At the PBEsol level, the (0 1 0) surface plane of MgPd₆Ag₅ (Cmmm, No. 65) (film thickness 12.0 Å) (remark: doubtful) shows a density of states within about 0.2 eV of the Fermi level of 0.391 states/eV per atom.
At the PBEsol level, the (010) surface of Pd4Te (Fdd2) (6.6 Å film) shows a density of states within about 0.2 eV of the Fermi level of 0.789 states/eV per atom.
At the MS-PBEl level, Ti₃Nb (Amm2, No. 38) shows a density of states within about 0.2 eV of the Fermi level of 1.597 states/eV per atom and a mean Fermi velocity of 2.598 10⁵ m/s.
At the SG4 level, SrMgZnGe2 (I-4m2) shows a density of states within about 0.2 eV of the Fermi level of 0.344 states/eV per atom.
At the PBEsol level, the (1 1 0) surface plane of MnCoPtGa (F-43m, No. 216) (film thickness 8.4 Å) shows a density of states within about 0.2 eV of the Fermi level of 0.620 states/eV per atom, a spin polarisation near the Fermi level of -9.39 % and a largest spin moment on one atom of 3.732 μB.
At the r2SCAN level, SrTiIr (P4/nmm) shows a density of states within about 0.2 eV of the Fermi level of 1.056 states/eV per atom.
According to r2SCAN, a film with its surfaces parallel to the (001) planes of Ti₅Ru₆As (~13 Å thick, indexed on the ordered crystal's axes, outermost Ti replaced by Mn) has a density of states within about 0.2 eV of the Fermi level of 0.436 states/eV per atom, a spin polarisation near the Fermi level of 1.32 % and a largest spin moment on one atom of 4.084 μB.
According to HSE06, HfAu₅ (C2/m, No. 12) has a density of states within about 0.2 eV of the Fermi level of 0.358 states/eV per atom.
At the HSE06 level, a (010) film of Ba4Ag2N (about 12 Å thick (on the ordered crystal's own axes), with Ca for the outermost Ba) shows a density of states within about 0.2 eV of the Fermi level of 0.672 states/eV per atom.
According to r2SCAN+SOC, AuGeP2 (I-42d) has a density of states within about 0.2 eV of the Fermi level of 0.479 states/eV per atom.
At the PBEsol level, La₅RuTe₄ (I4/m, No. 87) shows a density of states within about 0.2 eV of the Fermi level of 0.869 states/eV per atom, a shear modulus (Hill average) of 27.52 GPa, a Young's modulus (Hill average) of 70.69 GPa, an elastic constant C11 of 118.7 GPa, an elastic constant C12 of 35.95 GPa and an elastic constant C13 of 16.29 GPa.
At the r2SCAN+SOC level, the (11-20) surface plane of Pt₄Cu₃Al₃ (P3m1, No. 156) (film thickness 6.2 Å) (remark: doubtful) shows a density of states within about 0.2 eV of the Fermi level of 0.399 states/eV per atom.
At the r2SCAN+D3(BJ) level, LaIr₂GaGe (P4/nmm, No. 129) shows a density of states within about 0.2 eV of the Fermi level of 0.582 states/eV per atom.
According to vdW-DF3-opt2, the (11-20) surface of Sc4GaC2Sb (P-6m2) (6.6 Å film) has a density of states within about 0.2 eV of the Fermi level of 0.307 states/eV per atom.
At the PBEsol level, the (1 0 0) surface plane of B11 TiAu (film thickness 9.9 Å) shows a density of states within about 0.2 eV of the Fermi level of 0.896 states/eV per atom.
According to r2SCAN, the (10-10) surface plane of Zr₃Ir₂RhAl₃ (P-62m, No. 189) (film thickness 12.2 Å) has a density of states within about 0.2 eV of the Fermi level of 0.681 states/eV per atom.
According to r2SCAN+SOC, the (1 0 1) surface plane of NbIr₄Al₅ (P4/mmm, No. 123) (film thickness 8.7 Å) has a density of states within about 0.2 eV of the Fermi level of 0.392 states/eV per atom.
At the LDA level, the (10-10) surface plane of MgYAu₂ (P6₃/mmc, No. 194) (film thickness 4.0 Å) shows a density of states within about 0.2 eV of the Fermi level of 0.684 states/eV per atom.
According to r2SCAN, the (11-20) surface plane of MoNiCu (P-6m2, No. 187) (film thickness 6.1 Å) has a density of states within about 0.2 eV of the Fermi level of 1.152 states/eV per atom.
According to HSE06, the (110) surface of CaScZnGa (F-43m) (7.3 Å film) has a density of states within about 0.2 eV of the Fermi level of 0.454 states/eV per atom.
At the LDA level, the (11-20) surface plane of Nb₄B₂SnS (P-6m2, No. 187) (film thickness 6.6 Å) shows a density of states within about 0.2 eV of the Fermi level of 0.692 states/eV per atom.
According to PBEsol, the (1 0 0) surface plane of PuAl₄ (Imma, No. 74) (film thickness 6.6 Å) (remark: not the ground state) has a density of states within about 0.2 eV of the Fermi level of 1.690 states/eV per atom, a spin polarisation near the Fermi level of 68.29 % and a largest spin moment on one atom of 5.100 μB.
According to HISS+SOC, the (0 1 0) surface plane of TiRh₂ (Cmmm, No. 65) (film thickness 11.8 Å) has a density of states within about 0.2 eV of the Fermi level of 0.559 states/eV per atom.
According to PBEsol, the (0 1 0) surface plane of SrMg₅Pd₂ (Immm, No. 71) (film thickness 12.2 Å) (remark: doubtful) has a density of states within about 0.2 eV of the Fermi level of 0.519 states/eV per atom.
At the BEEF-vdW level, the (1 1 0) surface plane of Cu₂STe (I-42d, No. 122) (film thickness 7.7 Å) shows a density of states within about 0.2 eV of the Fermi level of 0.530 states/eV per atom.
At the HISS+SOC level, the (11-20) surface plane of BaPtGa₂ (R-3m, No. 166) (film thickness 4.3 Å) shows a density of states within about 0.2 eV of the Fermi level of 0.463 states/eV per atom.
At the HSE06 level, the (10-10) surface plane of Sc₂HfB₆ (P6/mmm, No. 191) (film thickness 4.7 Å) shows a density of states within about 0.2 eV of the Fermi level of 0.229 states/eV per atom.
At the optB88-vdW level, the (1 1 0) surface plane of Pd₄AuZn₅ (P4/mmm, No. 123) (film thickness 4.1 Å) shows a density of states within about 0.2 eV of the Fermi level of 0.397 states/eV per atom.
According to r2SCAN, the (0 1 0) surface plane of FeSb₂ (Pnnm, No. 58) (film thickness 16.1 Å) (remark: doubtful) has a density of states within about 0.2 eV of the Fermi level of 0.346 states/eV per atom.
At the r2SCAN+SOC level, the (1 0 0) surface plane of ZrCu₂Si₂ (I4/mmm, No. 139) (film thickness 9.3 Å) shows a density of states within about 0.2 eV of the Fermi level of 0.461 states/eV per atom.
According to LDA, a 2D sheet of InVCGe (R3m, No. 160) (1-layer) has a density of states within about 0.2 eV of the Fermi level of 0.459 states/eV per atom.
According to PBEsol, the (10-10) surface plane of ScInTe₂ (R-3m, No. 166) (film thickness 10.8 Å) has a density of states within about 0.2 eV of the Fermi level of 0.355 states/eV per atom.